Calculated properties

CaMg14Zr [No. 123], neutral antisite Ca on the Mg sublattice (site 4 of 5), 32-atom supercell, elemental reference states by r²SCAN => formation energy 0.30 eV
MnAu5Al [No. 123], neutral antisite Mn on the Al sublattice, 28-atom supercell, elemental reference states by r²SCAN => formation energy 0.71 eV
Cu2NiSnO4 [No. 10], neutral Ni monovacancy, 32-atom supercell, elemental reference states by r2SCAN+rVV10 => formation energy 2.67 eV
Cd6SSe2Te3 [No. 25], neutral antisite Te on the Cd sublattice (site 1 of 4), 24-atom supercell, elemental reference states by r2SCAN+D3(BJ) (remark: doubtful: it includes the strain energy of another functional's geometry) => formation energy 2.80 eV
Ti3AlN2 [No. 194], neutral Al monovacancy, 48-atom supercell, elemental reference states by r2SCAN+rVV10 => formation energy 3.60 eV
Cu2GeTe3 [No. 43], neutral Te monovacancy (site 3 of 3), 24-atom supercell, elemental reference states by PBEsol+D3(BJ) (remark: doubtful: it includes the strain energy of another functional's geometry) => formation energy 1.77 eV
Y4Ni3Bi8 [No. 115], neutral Ni self-interstitial, 30-atom supercell, elemental reference states by r²SCAN => formation energy 0.06 eV
SnGe [No. 160], neutral Sn monovacancy (site 5 of 7), 42-site supercell, μ_Ge at the Ge-rich limit by LDA (remark: doubtful: it includes the strain energy of another functional's geometry) => formation energy 1.98 eV
TaWS4 [No. 59], neutral antisite Ta on the W sublattice, 24-atom supercell, elemental reference states by rVV10 => formation energy -0.72 eV
YMo2Si2C [No. 123], neutral Y self-interstitial, 48-atom supercell, elemental reference states by LDA (remark: doubtful: it includes the strain energy of another functional's geometry) => formation energy 3.26 eV
Ti7TaC4 [No. 160], neutral Ti monovacancy (site 3 of 3), 24-atom supercell, elemental reference states by PBEsol => formation energy 4.82 eV
Mg2SeTe [No. 160], neutral Se monovacancy, 52-atom supercell, elemental reference states by HSE06 => formation energy 4.49 eV